Calculated properties

At the r2SCAN+rVV10 level, In3SbSe6 [P-1, triclinic] shows a magnetization M of 0.00 Bohr magnetons per atom.
According to r2SCAN+rVV10, Y5InTe4 [I4/m, tetragonal] has a magnetization M of 0.00 Bohr magnetons per atom.